DFT results

crystal & system & theory & remark & activation barrier (from the adsorbed state) [eV] & transition-state energy (relative to the separated reactants) [eV] & reverse barrier [eV] & overall barrier (largest rise from any state to a later one) [eV] \\
\hline
otherwise hydrogen-covered silicon (001)-(2×1) surface with SB steps in the rebonded configuration & reaction GeH3CH3(g) → GeH2CH3* + H* (dissociative adsorption) at two neighbouring rebonded atoms at a step's foot (bare Si and bare Si), in-plane supercell area 4.73 nm² & HSE06-D3(BJ)//r²SCAN+rVV10 & r2SCAN+rVV10 missed its lab check on barriers & 0.15 & -0.39 & 2.43 & 0.15 \\